Formula & Case & Method & Remark & Result \\
\hline
gas-phase reaction CpRh(CO)2 + CH$_3$CH$_2$OH → Rh(CH$_3$CH$_2$O)(CO)$_2$ + C5H6 & - & transition-state theory with Eckart tunneling on r²SCAN-D4//ωB97X-D3(BJ) & the same calculation in ωB97M-V missed its lab check on rates & log10 of the rate constant in cm³ molecule⁻¹ s⁻¹ (100 °C, high-pressure limit) -28.8; log10 of the rate constant in cm³ molecule⁻¹ s⁻¹ (200 °C, high-pressure limit) -24.7; log10 of the rate constant in cm³ molecule⁻¹ s⁻¹ (300 °C, high-pressure limit) -22.5; log10 of the rate constant in cm³ molecule⁻¹ s⁻¹ (400 °C, high-pressure limit) -21.3 \\
hafnon (HfSiO$_4$) & Ti substituting for Hf, charge -1, spin 1/2, about D2d symmetry, nucleus: Ti with 8 O at 2.12 to 2.27 Å, part of the defect and with the most spin & DD-PBE0 on HSE06 geometries & - & net spin on the atom (in its Voronoi cell) 0.924 electrons \\